DFT results

According to RPBE, an isolated Cu adatom at a close-packed step edge of Pt(100) (remark: the same calculation in r2SCAN+rVV10 missed its lab check on metal adatoms) has a ΔE_ads at the bottom of the step, from the free atom (negative for exothermic adsorption) of -3.319 eV.

At the RPBE level, an isolated Rh adatom at a close-packed step edge of Al(100) (remark: the same calculation in r2SCAN+rVV10 missed its lab check on metal adatoms; the adatom is metastable, as it's lower once it enters or rearranges the surface) shows a ΔE_ads at the bottom of the step, from the free atom (negative for exothermic adsorption) of -6.175 eV.